Simulation summary

formula; symmetry; system; theory; remark; result
beta-Ga2O3; -; point defect Se_O, 3-fold Ga-coordinated O site, mean distance 1.91 Å, total magnetic moment 0 μB for q = +4 and 1 μB for q = +3, metastable configuration for q = +4; DD-r2SCAN; "it has rearranged away from the named sites; one charge is never the lowest (negative U); an unsure charge correction"; "total mass-weighted distortion ΔQ (+4/+3) 5.55 amu^½ Å; peak atomic displacement for the +4/+3 charge-state pair 0.48 Å"
4H-SiC; -; (N_C + N_i) complex, at the k site of C, total magnetic moment 0 μ_B for q = +2 and 1 μ_B for q = +1; HISS; the pair isn't bound at some charges; "total mass-weighted distortion ΔQ (+2/+1) 0.82 amu^½ Å; peak atomic displacement for the +2/+1 charge-state pair 0.09 Å"
α-quartz GeO2; P3_121, trigonal; point defect Ti_Ge, M_tot = 1 μ_B at q = +1, M_tot = 0 μ_B at q = 0; DD-r2SCAN; the same atoms are lower as another defect; "total mass-weighted distortion ΔQ (+1/0) 2.67 amu^½ Å; peak atomic displacement for the +1/0 charge-state pair 0.19 Å"
monoclinic HfO2; -; point defect W_i, M_tot = 0 μ_B at q = +2, M_tot = 1 μ_B at q = +1; DD-r2SCAN; -; "total mass-weighted distortion ΔQ (+2/+1) 6.47 amu^½ Å; peak atomic displacement for the +2/+1 charge-state pair 0.36 Å"
α-quartz SiO2; P3221; Zr on Si's site next to interstitial O, net spin 0 μB at charge 0 and 1 μB at charge -1; r²SCAN; -; "total mass-weighted distortion ΔQ (0/-1) 4.04 amu^½ Å; peak atomic displacement for the 0/-1 charge-state pair 0.46 Å"
β-Si3N4; P63/m; Ge on Si's site next to P on Si's site, net spin 0 μB at charge +1 and 1 μB at charge 0; r²SCAN; one charge is never the lowest (negative U); "total mass-weighted distortion ΔQ (+1/0) 2.44 amu^½ Å; peak atomic displacement for the +1/0 charge-state pair 0.22 Å"
HfZrO4; Pc; S on O's site, on the O site with 2 Hf + 2 Zr neighbours at a mean 2.19 Å, net spin 1 μB at charge +5 and 0 μB at charge +4, in a metastable form at charge +4; DD-r2SCAN; "it has rearranged away from the named sites; one charge is never the lowest (negative U); an unsure charge correction; a lower structure may be missing"; "total mass-weighted distortion ΔQ (+5/+4) 6.86 amu^½ Å; peak atomic displacement for the +5/+4 charge-state pair 0.90 Å"
sapphire (Al2O3); -; point defect Ta_Al, M_tot = 0 μ_B at q = +2, M_tot = 1 μ_B at q = +1; HSE; -; "total mass-weighted distortion ΔQ (+2/+1) 1.20 amu^½ Å; peak atomic displacement for the +2/+1 charge-state pair 0.10 Å"
diamond (C); -; (As_C + H_i) complex, spin state with total moment 1 μB for defect charge +1 and 0 μB for defect charge 0, metastable form of the defect at charge 0; HISS; the pair isn't bound at some charges; "total mass-weighted distortion ΔQ (+1/0) 0.54 amu^½ Å; peak atomic displacement for the +1/0 charge-state pair 0.18 Å"
wurtzite ZnO; P6_3mc, hexagonal; (F_O + V_Zn) complex, M_tot = 1 μ_B at q = 0, M_tot = 0 μ_B at q = -1; HSE; -; "total mass-weighted distortion ΔQ (0/-1) 2.48 amu^½ Å; peak atomic displacement for the 0/-1 charge-state pair 0.15 Å"